Simulation summary

[GGA-PBEsol] BaTi2AlO6 (Cm, No. 8) (remark: doubtful: the moment doesn't fit the electron count, so bands are partly filled on this k-mesh): D(E) averaged from about 0.4 eV below to about 0.4 eV above EF = 0.366 states/eV per atom, degree of spin polarisation around EF = 52.67 %, max. atomic spin moment ms = 0.431 μB
[HSEsol] TiTa2Nb3C3 (R3, No. 146), hafnium substitutional on titanium (Hf_{Ti}), 1 in every 4 substituted: D(E) averaged from about 0.4 eV below to about 0.4 eV above EF = 0.396 states/eV per atom
[GGA-PBEsol] Mg3Ir2CuIn3 (P-62m), Cd substituting for Mg, 1 in 9: D(E) averaged from about 0.4 eV below to about 0.4 eV above EF = 0.403 states/eV per atom
[BEEF-vdW] SrPtIn4 (Cmcm, No. 63): D(E) averaged from about 0.4 eV below to about 0.4 eV above EF = 0.388 states/eV per atom
[rSCAN] Hf6TiN7 (R-3m, No. 166): D(E) averaged from about 0.4 eV below to about 0.4 eV above EF = 0.313 states/eV per atom
[GGA-PBEsol] Ca2BiS (R-3m, No. 166), phosphorus substitutional on sulfur (P_{S}), 1 in every 7 substituted: D(E) averaged from about 0.4 eV below to about 0.4 eV above EF = 0.190 states/eV per atom
[HSE12s] Ba4Ge2O (P21/m, No. 11), tin substitutional on germanium (Sn_{Ge}) (site 1 of 2), 1 in every 8 substituted: D(E) averaged from about 0.4 eV below to about 0.4 eV above EF = 0.247 states/eV per atom
[HSE06] Pd2InSb (P21/c, No. 14): D(E) averaged from about 0.4 eV below to about 0.4 eV above EF = 0.242 states/eV per atom
[SCAN] Hf2ZrTiSi8 (C222, No. 21), aluminum substitutional on silicon (Al_{Si}) (next to 2 Hf, 5 Si, 2 Ti and 1 Zr), 12.5% Al substitution: D(E) averaged from about 0.4 eV below to about 0.4 eV above EF = 0.396 states/eV per atom
[GGA-PBEsol] RuRh3 (I4/mmm, No. 139): D(E) averaged from about 0.4 eV below to about 0.4 eV above EF = 1.185 states/eV per atom
[optPBE-vdW] La3Zn8In3 (C2/m, No. 12), neutral oxygen in an interstitial position (O_{i}), periodic cell with 28 atoms: D(E) averaged from about 0.4 eV below to about 0.4 eV above EF = 0.476 states/eV per atom
[r²SCAN] ScAuZnIn (F-43m, No. 216), copper substitutional on zinc (Cu_{Zn}), 1 in every 8 substituted: D(E) averaged from about 0.4 eV below to about 0.4 eV above EF = 0.296 states/eV per atom
[GGA-PBEsol] Sc3Ru2Pt (P-3m1, No. 164), neutral scandium monovacancy (V_{Sc}) (next to 4 Pt and 4 Ru), periodic cell with 36 atoms: D(E) averaged from about 0.4 eV below to about 0.4 eV above EF = 0.530 states/eV per atom
[GGA-PBEsol] CaMg2Y3 (P4/mmm, No. 123), cadmium substitutional on magnesium (Cd_{Mg}), 1 in every 8 substituted: D(E) averaged from about 0.4 eV below to about 0.4 eV above EF = 1.170 states/eV per atom
[GGA-PBEsol] Fe2PtNi (I4/mmm, No. 139), ruthenium substitutional on iron (Ru_{Fe}), 1 in every 16 substituted: D(E) averaged from about 0.4 eV below to about 0.4 eV above EF = 0.836 states/eV per atom, degree of spin polarisation around EF = -17.53 %, max. atomic spin moment ms = 2.861 μB
[vdW-DF3-opt2] CuGePSe (R3m), As substituting for Se, 1 in 13: D(E) averaged from about 0.4 eV below to about 0.4 eV above EF = 0.230 states/eV per atom
[r²SCAN] TiWMoAl (F-43m, No. 216), neutral titanium on the aluminum site (Ti_{Al}), periodic cell with 32 atoms: D(E) averaged from about 0.4 eV below to about 0.4 eV above EF = 0.746 states/eV per atom
[r²SCAN+SOC] BaAg12 (C2/m, No. 12), neutral interstitial silver (Ag_{i}), periodic cell with 26 atoms: D(E) averaged from about 0.4 eV below to about 0.4 eV above EF = 0.273 states/eV per atom
[r²SCAN+D4] La8P4Se3 (C2/m, No. 12): D(E) averaged from about 0.4 eV below to about 0.4 eV above EF = 0.553 states/eV per atom
[r²SCAN+SOC] SrIn6Ga2 (P4/mmm, No. 123), zinc substitutional on gallium (Zn_{Ga}), 1 in every 8 substituted: D(E) averaged from about 0.4 eV below to about 0.4 eV above EF = 0.414 states/eV per atom
[r²SCAN+rVV10+SOC] Ni8In2P (P4/mmm, No. 123), selenium substitutional on phosphorus (Se_{P}), 1 in every 4 substituted: D(E) averaged from about 0.4 eV below to about 0.4 eV above EF = 0.754 states/eV per atom
[GGA-PBEsol] NbPt12Al3 (P4/mmm): D(E) averaged from about 0.4 eV below to about 0.4 eV above EF = 0.451 states/eV per atom
[r²SCAN+rVV10] Ti6VSb2 (P-62m, No. 189): D(E) averaged from about 0.4 eV below to about 0.4 eV above EF = 0.944 states/eV per atom
[WC] Ca3Cu4 (R-3), Au substituting for Cu (site 1 of 3), 1 in 16: D(E) averaged from about 0.4 eV below to about 0.4 eV above EF = 0.455 states/eV per atom